{"compound": "HfPtS4", "space_group": "P-3m1", "system": "-2% biaxial strain in the (0001) plane", "method": "SevenNet-0+D3(BJ) (machine-learned potential)", "energy relative to the unstrained cell [meV/atom]": 7.376, "mean in-plane stress, positive in tension [GPa]": -3.134}
{"compound": "kesterite copper zinc tin selenide", "system": "(100) in-plane biaxial strain of +0.5%", "method": "r2SCAN+rVV10", "energy relative to the unstrained cell [meV/atom]": 0.255, "mean in-plane stress, positive in tension [GPa]": 0.358}
{"compound": "KHS", "space_group": "P21/m", "system": "+1.2% biaxial strain in the (001) plane", "method": "PET-OMAD-S (machine-learned potential)", "energy relative to the unstrained cell [meV/atom]": 0.716, "mean in-plane stress, positive in tension [GPa]": 0.419}
{"compound": "HfCd2O4", "space_group": "C2/m, #12", "system": "(001) in-plane biaxial strain of +2.25%", "method": "r2SCAN+rVV10", "energy relative to the unstrained cell [meV/atom]": 6.058, "mean in-plane stress, positive in tension [GPa]": 3.148}
{"compound": "TiGeO4", "space_group": "I-4m2, #119", "system": "(110) in-plane biaxial strain of -1.2%", "method": "SevenNet-l3i5 (machine-learned potential)", "energy relative to the unstrained cell [meV/atom]": 2.344, "mean in-plane stress, positive in tension [GPa]": -2.784}
{"compound": "Ge4Sn2S4TeSe", "space_group": "Cm, #8", "system": "-1.5% biaxial strain in (001), no Poisson relaxation", "method": "PET-MAD-S 1.6 (machine-learned potential)", "remark": "doubtful: it relaxed to a cell whose proportions differ from the given one's by over 8%", "energy relative to the unstrained cell [meV/atom]": 3.041, "mean in-plane stress, positive in tension [GPa]": -1.317}
{"compound": "wurtzite GaN", "space_group": "P63mc", "system": "+4.5% shear strain between [1-100] and [11-20]", "method": "r2SCAN-L", "energy relative to the unstrained cell [meV/atom]": 6.904, "shear stress [GPa]": 4.899}
{"compound": "cubic zinc(II) sulfide", "system": "(110) in-plane biaxial strain of +1%", "method": "LDA+U", "energy relative to the unstrained cell [meV/atom]": 1.610, "mean in-plane stress, positive in tension [GPa]": 1.636}